1. Hg2ZnSe3 (space group Cc, monoclinic): HSE06 + spin-orbit coupling S (undoped, highest-σ direction, 300 K) -648 uV/K, S (undoped, highest-σ direction, 600 K) -319 uV/K, S (undoped, highest-σ direction, 900 K) -210 uV/K, Seebeck coefficient S of the undoped material at 300 K along the axis of second-highest conductivity -672 uV/K, Seebeck coefficient S of the undoped material at 600 K along the axis of second-highest conductivity -328 uV/K, Seebeck coefficient S of the undoped material at 900 K along the axis of second-highest conductivity -218 uV/K